Computed values

## amorphous Al2O3 with 7.2 F atoms/nm², surface Al atom (bonded to F and 4 O, and to O of the adsorbate; 1.8 Å below the adsorbate-free surface's top heavy atom) beside intact adsorbed MeOH, surface coverage 0.90 nm⁻²
HSE06 ΔSCF on r2SCAN+rVV10 geometries results
remark: its lab check passed, but had no case like this; one small patch, and a learned potential made the glass; the surface is metastable, as it has a lower form
Al 2p3/2 chemical shift referenced to the substrate's own Al 2p3/2 line: 0.71 eV